Computed values

* monoclinic HfO2 in P21/c, Mg on Hf's site next to a vacancy of O, charge -1, spin 1/2, on the O site with 3 Hf at a mean 2.08 Å, about C1 symmetry: DD-PBE0 on HSE06 geometries total hafnium spin population 0.61 electrons, total magnesium spin population 0.07 electrons, total oxygen spin population 0.32 electrons
* HfZrO4 in #7, oxygen self-interstitial (O(i)), polar o-phase, (001) planes stacked Hf/Zr/Hf/Zr, q = +1, spin state S = 1/2, local symmetry ~C1: DD-PBE0 on HSE06 geometries (remark: this charge is never the stable one) total hafnium spin population -0.01 electrons, total oxygen spin population 1.01 electrons, total zirconium spin population -0.01 electrons